Task: estimate the r2SCAN+D3(BJ) result for H2InI2Br3 [P1].
Answer: electron effective mass m* 0.78 mₑ

Q: What does LDA give for Rb2SrCdAs2 [P-4m2]?
A: The wavenumber of the lowest-lying optical phonon at the Brillouin zone centre (negative if imaginary) is 56.90 cm⁻¹.

Q: What does LDA give for TlCdSbCl6 [P312]?
A: The mean atomic volume is 28.5 Å3/atom.

Task: estimate the r²SCAN result for SrPdH6 [R-3m] (-0.75% uniaxial strain along [0001]).
Answer: strain energy per atom 0.101 meV per atom and uniaxial stress (+ tensile, − compressive) -0.413 GPa

Q: What does sX-LDA give for KCd2InSe4 [I-42m]?
A: The calculated Eg (direct) is 1.425 eV.

Task: estimate the r²SCAN result for kesterite Cu2ZnGeTe4.
Answer: cell parameter a 6.023 angstrom, unit-cell parameter c 11.99 angstrom, theoretical density 5.922 g cm⁻³, mean NN distance 2.580 angstrom, shortest Zn–neighbor distance in the first coordination shell 2.637 angstrom and maximum distance from Zn to its first-shell neighbors 2.637 angstrom
Experimentally, Cu2ZnGeTe4 (stannite, I-42m) has a density of 6.067 g/cm³ (300 K, X-ray).

Task: estimate the PET-MAD-S 1.6 (machine-learned potential) result for Au2MgSiS4 [Pmn21].
Answer: mean atomic volume 21.8 Å3/atom

Q: What does GGA-PBEsol give for Ba2Bi2O2Te3 [C2/m, monoclinic] (remark: doubtful)?
A: The ε(0) is 36.1.